Computed values

Compound & Symmetry & Method & Formation energy [eV/atom] \\
\hline
Pb$_5$S$_2$I$_6$ & C2/m, no. 12 & GGA-PBEsol & -0.58 \\